DFT results

Calculations on orthorhombic Sr₃CrN₃ (Cmcm) with r2SCAN yield a hole mass (along c) of 2.2 m_e, a hole mass (along a) of 4.6 m_e and a hole mass (along b) of 9.8 m_e.